Calculated properties

otherwise hydrogen-covered 4H-SiC(000-1), reaction SiH2Cl2(g) → SiH2Cl* + Cl* (dissociative adsorption) at two neighbouring top atoms (bare C and bare C), 0.98 nm² simulation cell by HSE06-D3(BJ)//r²SCAN+rVV10 (remark: r2SCAN+rVV10 missed its lab check on barriers; a barrierless path may exist; a spin crossing wasn't calculated; its electronic state is in doubt) → activation energy from the adsorbed state 0.48 eV, E_TS relative to separated reactants -0.05 eV, barrier for the reverse reaction 3.22 eV, overall activation energy, largest rise from any state to a later one 0.48 eV
clean Si(001)-(2×1) surface, reaction BH3(g) → BH2* + H* (dissociative adsorption) at facing atoms of two dimer rows (bare Si and bare Si), 2.36 nm² simulation cell by r²SCAN+rVV10 (remark: this method missed its lab check on barriers; the path was followed in a higher electronic state) → activation energy from the adsorbed state 0.60 eV, E_TS relative to separated reactants -0.75 eV, barrier for the reverse reaction 1.83 eV
Si0.5Ge0.5(001)-(2×1) at the Si in-plane lattice parameter (ε = −2.0%), otherwise clean, reaction H* + H* → H2(g) (recombinative desorption) at the two atoms of one dimer (Si-H and Ge-H), 2.36 nm² simulation cell by r²SCAN+rVV10 (remark: this method missed its lab check on barriers; a higher saddle may lie on the way; one random arrangement of the alloy; other bonds change too; the reference surface relaxed to a lower form; the surface rearranged as it relaxed) → E_a 2.09 eV, ΔE‡_rev (adsorbed products) 0.49 eV
amorphous SiO2 with 4.1×10¹⁴ OH/cm², reaction O-H* + O-AlMeCl* → (O)2AlCl* + CH4 (later ligand exchange; following O-H* + AlMe2Cl → O-AlMeCl* + CH4; the grafted Al is bonded to one O and one OH of the surface), 1.45 nm² simulation cell by ωB97M-V//r²SCAN+rVV10 (remark: r2SCAN+rVV10 missed its lab check on barriers; one patch of a glass that a learned potential made) → E_a 1.45 eV, ΔE‡_rev (adsorbed products) 1.66 eV
amorphous CaMgSi2O6, reaction Mg-O + H2O → Mg-OH + H-O of one molecule with one Mg-O bond, at the bond with the lowest transition state found by r²SCAN+rVV10 (remark: barely checked against measurements; a learned potential made the glass; probably about 0.2 eV too low, to judge by coupled cluster on molecules; the search is unsure in glasses with a metal; the molecule may have easier ways to react; the attacked bond doesn't fully break; includes the molecule's move from another atom, where it may react more easily) → energy barrier relative to the most stable pre-reaction complex at the bond 0.32 eV
hydroxylated monoclinic HfO2(-111), with 2.3 terminal OH and 2.3 bridging OH per nm², reaction O-Hf(NMe2)3* → O-HfH(NMe2)2* + MeN=CH2 (β-hydride elimination; following O-H* + Hf(NMe2)4 → O-Hf(NMe2)3* + HNMe2; the grafted Hf is bonded to two O of the surface), 1.31 nm² cell by RPBE//r²SCAN+rVV10 (remark: not checked against measurements; the saddle may be that of another motion) → E_a 2.12 eV, ΔE‡_rev (adsorbed products) 0.24 eV, effective energy barrier including the desorption step (largest climb from any state to any later state) 2.12 eV
amorphous SiC:H with a hydrogen content of 42 at.% (simulation cell Si40C44H60), reaction Si-H + H2 → Si-H + H2 of one molecule with one Si-H bond, via the lowest-energy TS located among the bonds studied by rev-vdW-DF2 on r²SCAN+rVV10 geometries (remark: barely checked against measurements; the glass is a bond-switching model; probably about 0.2 eV too low, to judge by coupled cluster on molecules) → energy barrier relative to the most stable pre-reaction complex at the bond 2.27 eV
amorphous WO3 with 4.1 OH/nm² (model of the native oxide on W), reaction HfI4 → HfI3* + I*, 1.46 nm² periodic slab model by optB88-vdW//r²SCAN+rVV10 (remark: r2SCAN+rVV10 missed its lab check on barriers; from a constrained structure, not a true saddle; one patch of a glass that a learned potential made) → activation barrier from the adsorbed state 0.26 eV, E_TS relative to the separated reactants -1.09 eV